Calculations on the etch step H(g) → H (on the site's neighbour Si), with the surface's Si-Si parted (the first reaction of H• near the Ge-Si back bond of (*Ge)(*Si)(*SiCl)GeCl) on Si0.5Ge0.5(100)-2×1 with one Cl saturating the dangling bond of each dimer atom (near the site: one Si that starts bonded to Si at 2.35, Si at 2.37, Si at 2.38 and Ge at 2.41 Å, 1.22 nm² cell) with r2SCAN+rVV10 (remark: one random arrangement of the alloy; the saddle may be that of another motion) yield a Si-H distance at the transition state (a bond that the reaction forms) of 4.21 Å.